Compound; Symmetry; Theory; Remark; Result
BaPt₃; C2/m, monoclinic; DFT-r2SCAN; -; DOS within ~0.4 eV of E_F 0.531 states/eV per atom
Cs₂Rb₂Na₈AsP₃; Fmm2, orthorhombic; SevenNet-0 (machine-learned potential); doubtful: it relaxed to a cell whose proportions differ from the given one's by over 8%; "modulus of rigidity (Hill average) 8.86 GPa; Hill-averaged Young's modulus 22.12 GPa; maximum zone-centre vibrational frequency of the computational cell 211.0 1/cm; mixing energy relative to CsRbNa₄As₂ and CsRbNa₄P₂ in the Pmm2 structure 0.502 meV atom⁻¹; ν_H 0.248; polycrystalline longitudinal elastic wave velocity v_l 3.252 km/s"